Q: What does HISS give for the (0001) surface plane of Mo6V (R-3m) (slab thickness = 18.8 Å)?
A: The N(E) within ~0.2 eV of E_F is 0.422 states/eV per atom.

Q: What does HSE06 give for the (1 0 0) surface plane of Ga3In (I4/mmm) (slab thickness = 4.1 Å) (remark: doubtful)?
A: The N(E) within ~0.2 eV of E_F is 0.343 states/eV per atom.

Q: What does TM give for the (1 0 0) surface plane of NiBaSi (P4/nmm) (slab thickness = 6.0 Å)?
A: The N(E) within ~0.2 eV of E_F is 0.716 states/eV per atom.

Task: estimate the mBEEF result for a slab cut parallel to the (010) plane of Pd4InSb3 (thickness ≈ 11 Å, indices referred to the ordered cell, Bi substituted for the outermost Sb) (remark: doubtful).
Answer: N(E) within ~0.2 eV of E_F 0.496 states/eV per atom

Q: What does HSE06 give for the (100) surface of CaRhSiN (P4/nmm) (5.8 Å film)?
A: The N(E) within ~0.2 eV of E_F is 0.224 states/eV per atom.

Q: What does PBEsol give for the (1 0 0) surface plane of FeLiN (Pmn21) (slab thickness = 7.1 Å)?
A: The N(E) within ~0.2 eV of E_F is 0.429 states/eV per atom, the spin polarization near E_F is -30.32 % and the maximum local spin moment is 2.027 Bohr magnetons.

Q: What does PBEsol give for the (1 0 1) surface plane of PdTa (P4/mmm) (slab thickness = 11.5 Å)?
A: The N(E) within ~0.2 eV of E_F is 0.976 states/eV per atom.

Q: What does r²SCAN+SOC give for Sn3Pt2MgSr2 (Cm)?
A: The N(E) within ~0.2 eV of E_F is 0.376 states/eV per atom.

Q: What does HISS give for the (1 0 0) surface plane of IrB (P4/nmm) (slab thickness = 8.5 Å) (remark: doubtful)?
A: The N(E) within ~0.2 eV of E_F is 0.330 states/eV per atom.

Q: What does HSE06 give for the (10-10) surface plane of InNi2Y (P63/mmc) (slab thickness = 3.8 Å)?
A: The N(E) within ~0.2 eV of E_F is 0.517 states/eV per atom.

Task: estimate the HISS result for the (1 1 1) surface plane of RhCa8 (Fm-3m) (slab thickness = 19.1 Å) (remark: doubtful).
Answer: N(E) within ~0.2 eV of E_F 0.667 states/eV per atom

Q: What does HSE06 give for the (100) surface of Ba3Pt7Ga2 (C2/m) (9.2 Å film)?
A: The N(E) within ~0.2 eV of E_F is 0.321 states/eV per atom.